DFT results

[r²SCAN] monoclinic NbGa2LiO6 in C2/c: calculated minimum direct band gap = 3.80 eV
[r²SCAN] rhombohedral ZrCrSc2S6 in R3: normalized volume derivative of the magnetic moment, (V/M)(dM/dV) = 0.15, K = 85.6 GPa
[r2SCAN+rVV10] C4H12CuN10O2 in P21/c: 2p orbital population per N atom (occupied states) = 3.5, DOS-weighted average of E − E_VBM over occupied N 2p states = -5.22 eV, 1s orbital population per H atom (occupied states) = 0.5, DOS-weighted average of E − E_VBM over occupied H 1s states = -6.90 eV
[r²SCAN] rhombohedral Pd6La2As in R-3m: density of states at the Fermi energy = 0.58 per eV per atom
[r2SCAN+rVV10] triclinic C6H13N15O5 in P-1: mean Bader basin volume V_Bader of C = 5.1 Å3, mean Bader basin volume V_Bader of H = 2.8 Å3, mean Bader basin volume V_Bader of O = 16.3 Å3, mean Bader basin volume V_Bader of N = 12.7 Å3
[r²SCAN] tetragonal TiHfN2 in I41/amd: mean Bader basin volume V_Bader of Hf = 10.4 Å3, mean Bader basin volume V_Bader of Ti = 8.4 Å3, mean Bader basin volume V_Bader of N = 11.9 Å3
[r²SCAN] orthorhombic La2GeSi2 in Cmcm: elastic stiffness C11 = 98.1 GPa, elastic stiffness C12 = 47.7 GPa, elastic stiffness C13 = 56.1 GPa, elastic stiffness C22 = 163 GPa, elastic stiffness C23 = 44.0 GPa, elastic stiffness C33 = 112 GPa
[r²SCAN] tetragonal CdHg2PbF8 in I-4m2: E_g (r2SCAN, no SOC) = 2.44 eV
[r²SCAN] orthorhombic CuPtSc in Cmcm: CIE 1976 lightness = 76, color coordinate a* = 1, colour coordinate b* = 1, chroma in the CIE L*a*b* colour space = 1
[r2SCAN+rVV10] triclinic C22H20N2O8 in P-1: electron effective mass m_n* (density of states) = 4.9 m₀, effective density of states for electrons at T = 300 K = 2.8e+20 cm⁻³, gap to the next-higher conduction band = 0.01 eV, m_h* = 8.8 m₀, hole density-of-states effective mass = 12 m₀, N_V (300 K) = 1.1e+21 cm⁻³
[r²SCAN] monoclinic In3Ni2Sr2 in C2/m: density of states at the Fermi energy = 0.47 per eV per atom
[r²SCAN] Hf9W4Ni in P63/mmc: 5d orbital population per Hf atom (occupied states) = 3.0, centre of gravity of the occupied Hf 5d states with respect to the Fermi energy = -1.66 eV, 5d orbital population per W atom (occupied states) = 5.1, centre of gravity of the occupied W 5d states with respect to the Fermi energy = -2.08 eV, 3d orbital population per Ni atom (occupied states) = 8.8, centre of gravity of the occupied Ni 3d states with respect to the Fermi energy = -2.55 eV
[r2SCAN+U] triclinic V6F13 in P-1: ⟨q_Bader⟩(V) = 1.71 e, ⟨q_Bader⟩(F) = -0.79 e
[r2SCAN + spin-orbit coupling] orthorhombic TiF4 in Pnma: r²SCAN bandgap including SOC = 4.83 eV
[r²SCAN] hexagonal SnCu5U in P63/mmc: 6d orbital population per U atom (occupied states) = 3.0, centre of gravity of the occupied U 6d states with respect to the Fermi energy = -3.20 eV, 5f orbital population per U atom (occupied states) = 3.0, centre of gravity of the occupied U 5f states with respect to the Fermi energy = -0.57 eV, 3d orbital population per Cu atom (occupied states) = 9.7, centre of gravity of the occupied Cu 3d states with respect to the Fermi energy = -3.23 eV
[r²SCAN] tetragonal Pd4MgLa2As3 in P-4m2: CIE 1976 lightness = 72, color coordinate a* = 1, colour coordinate b* = -1, chroma in the CIE L*a*b* colour space = 2
[r²SCAN] rhombohedral Al3WZr2 in R-3m: plasma frequency = 3.62 eV, rms electron group velocity at E_F = 3.68 ×10⁵ m/s, interconnect figure of merit ρλ = 15.2 ×10⁻¹⁶ Ω m², minimum plasma energy ħω_p = 2.81 eV, maximum plasma frequency = 4.85 eV, figure of merit ρλ along the optimal transport axis = 9.61 ×10⁻¹⁶ Ω m²
[r²SCAN] monoclinic GaZn2Pt in C2/m: mean imaginary part of the interband dielectric function from 800 to 2500 nm = 22
[r²SCAN] orthorhombic Ga3NiZr4 in Pmm2: 4d orbital population per Zr atom (occupied states) = 3.0, centre of gravity of the occupied Zr 4d states with respect to the Fermi energy = -1.63 eV, 3d orbital population per Ni atom (occupied states) = 8.7, centre of gravity of the occupied Ni 3d states with respect to the Fermi energy = -2.30 eV, 4s orbital population per Ga atom (occupied states) = 1.1, centre of gravity of the occupied Ga 4s states with respect to the Fermi energy = -6.67 eV
[r²SCAN] monoclinic Al7Ir4Ca3 in C2/m: C_abs/V of a small sphere in water (400–700 nm) = 18 μm²/μm³, C_abs/V of a small sphere in water (700–1350 nm) = 5.0 μm²/μm³
[r²SCAN] orthorhombic ZrYB4 in Immm: real permittivity ε′ at 633 nm = 9.4, imaginary part of the dielectric function at 633 nm = 12
[r2SCAN+rVV10] orthorhombic Sn2Rb6S7 in P212121, 119Sn Mössbauer spectrum: mean IS (vs. CaSnO3 or SnO2) = 1.26 mm/s
[r2SCAN+rVV10] RbFeZrSe3 in P21/m: rubidium electric field gradient (V_zz) = -3.53 ×10²¹ V/m², asymmetry parameter η of the Rb EFG tensor = 0.39, Rb quadrupolar coupling constant C_Q (absolute value) = 11.4 MHz, highest nuclear quadrupole resonance frequency of rubidium = 5.84 MHz, iron electric field gradient (V_zz) = -8.33 ×10²¹ V/m², asymmetry parameter η of the Fe EFG tensor = 0.31
[r²SCAN] trigonal Sc2LaO2N in P-3m1: CIE 1976 lightness = 82, color coordinate a* = -3, colour coordinate b* = 43, chroma in the CIE L*a*b* colour space = 43